DFT results

Task: estimate the DFT-PBEsol result for a (10-10)-oriented wurtzite MgTe surface (7.9-Å-thick slab).
Answer: ionization potential 5.9 eV

Task: estimate the DFT-r2SCAN result for a (1 0 0)-oriented α-cristobalite-like CO₂ surface (4.0-Å-thick slab).
Answer: average nearest-neighbour interatomic distance 1.243 Å, film thickness measured between the outermost atomic centers 4.763 Å and minimum atomic pair distance r_min 1.185 Å

Task: estimate the DFT-PBEsol result for a slab cut parallel to the (11-20) plane of AuAg (ca. 7 Å thick, outermost silver exchanged for copper) (remark: doubtful).
Answer: density of electronic states g(E) within roughly 0.2 eV on either side of the Fermi level 0.384 states/eV per atom

Task: estimate the PBE+D3(BJ) result for beta-tin Si (#141).
Answer: density of electronic states g(E) within roughly 0.4 eV on either side of the Fermi level 0.385 states/eV per atom

Q: What does DFT-PBE give for SiGe (#156)?
A: The mean atomic volume is 22 Å³ per atom.

Q: What does DFT-r2SCAN give for a (1 1 0)-oriented rock salt RbBr surface (#225) (19.4-Å-thick slab)?
A: The ionization potential is 5.8 eV.

Task: estimate the DFT-PBEsol result for a (0 1 0)-oriented HfTi₂Si₃C₆ surface (#8) (9.7-Å-thick slab) (remark: doubtful: it includes the strain energy of another functional's geometry).
Answer: specific surface energy 2.0 J m⁻²

Task: estimate the DFT-PBE result for Cs₂PbCdCl₆ (#123).
Answer: lattice parameter a 7.772 Å, c-axis lattice parameter 5.598 Å, theoretical density 3.920 g/cm³, average nearest-neighbour interatomic distance 2.931 Å and average bond length from Cl to its 2 closest atoms 2.765 Å

Q: What does DFT-PBEsol give for a sheet of Hf2ZrSeS5?
A: The CBM depth below vacuum is 5.2 eV.

Task: estimate the DFT-r2SCAN result for the neutral O self-interstitial (Oᵢ) in Cu₂O (#224) (24-atom supercell).
Answer: total spin magnetic moment of the cell 2 μB and maximum spin magnetic moment on a single atom 0.396 μB

Task: estimate the DFT-r2SCAN result for a neutral Ge vacancy in K2GeAs2 (Ibam) (30-atom cell, from the pure elements).
Answer: formation energy E_f 3.3 eV

Q: What does DFT-PBEsol give for a neutral P vacancy in MoP (P3m1) (under +1.2% of biaxial strain in the (0001) plane, 36-atom cell)?
A: The average outward breathing displacement of the defect's nearest neighbours is 0.013 Å and the maximum host-atom displacement is 0.061 Å.